Calculated properties

We ran r2SCAN, from the optical spectrum on intermetallic Fe8Al3 in No. 166 (wavelength: 633, thickness: 10) and found that its plasma frequency of the Drude term is 5.74 eV.
We ran r2SCAN, from the optical spectrum on the cobalt copper germanide Co2CuGe2 in No. 62 (wavelength: 633, thickness: 10) and found that its plasma frequency of the Drude term is 2.85 eV.
We ran r2SCAN, from the optical spectrum on intermetallic Hf2NbTc3 in No. 123 and found that its plasma frequency of the Drude term is 6.45 eV.
When the calcium palladium germanide Ca3Pd4Ge4 in No. 71 is calculated with r2SCAN, from the optical spectrum, the plasma frequency of the Drude term is 4.29 eV.
We ran r2SCAN+rVV10, from the optical spectrum on C40 TaGe2 and found that its plasma frequency of the Drude term is 3.85 eV.
When Bi3Cu2Sb3O14 in No. 166 is calculated with r2SCAN, from the optical spectrum, the plasma frequency of the Drude term is 0.51 eV.
When the hafnium manganese nitride Hf4MnN2 in No. 63 is calculated with r2SCAN, from the optical spectrum, the plasma frequency of the Drude term is 2.59 eV.
We ran r2SCAN, from the optical spectrum on intermetallic ErMnNi4 in No. 216 and found that its plasma frequency of the Drude term is 3.64 eV.
We ran r2SCAN, from the optical spectrum on intermetallic CaZnSn in No. 186 and found that its plasma frequency of the Drude term is 1.67 eV.
We ran r2SCAN, from the optical spectrum on the neptunium carbide Np2C3 in No. 220 and found that its plasma frequency of the Drude term is 1.18 eV.
When Hf2Se in Pnnm (wavelength: 633, thickness: 10) is calculated with r2SCAN+rVV10, from the optical spectrum, the plasma frequency of the Drude term is 2.72 eV.
When intermetallic BaSr8Ca4 in No. 87 is calculated with r2SCAN, from the optical spectrum, the plasma frequency of the Drude term is 2.22 eV.
When the iron aluminum silicide Fe5Al4Si in No. 123 is calculated with r2SCAN, from the optical spectrum, the plasma frequency of the Drude term is 3.07 eV.
We ran r2SCAN+rVV10, from the optical spectrum on intermetallic Ta8Ir in No. 139 and found that its plasma frequency of the Drude term is 5.31 eV.
When V2BC in No. 63 is calculated with r2SCAN, from the optical spectrum, the plasma frequency of the Drude term is 4.22 eV.
When intermetallic YCuSn2 in No. 63 is calculated with r2SCAN, from the optical spectrum, the plasma frequency of the Drude term is 3.95 eV.
We ran PBEsol, from the optical spectrum on Zr2CS MAX phase (wavelength: 633, thickness: 10) and found that its plasma frequency of the Drude term is 3.34 eV.
We ran r2SCAN, from the optical spectrum on the lanthanum bismuth telluride La3BiTe2 in No. 65 and found that its plasma frequency of the Drude term is 3.82 eV.
When TiMo2Si6 in C222 is calculated with r2SCAN, from the optical spectrum, the plasma frequency of the Drude term is 2.14 eV.
We ran r2SCAN, from the optical spectrum on intermetallic BaPd4Ga6 in No. 187 and found that its plasma frequency of the Drude term is 5.01 eV.
We ran r2SCAN, from the optical spectrum on MnCo2Ga4 in P4/mmm and found that its plasma frequency of the Drude term is 1.95 eV.
We ran r2SCAN+rVV10, from the optical spectrum on the indium tantalum selenide InTaSe2 in No. 187 and found that its plasma frequency of the Drude term is 3.55 eV.
We ran r2SCAN, from the optical spectrum on the hafnium tantalum carbide HfTa2C in No. 65 and found that its plasma frequency of the Drude term is 4.62 eV.
When the scandium silicide Sc2Si in No. 62 is calculated with r2SCAN, from the optical spectrum, the plasma frequency of the Drude term is 1.78 eV.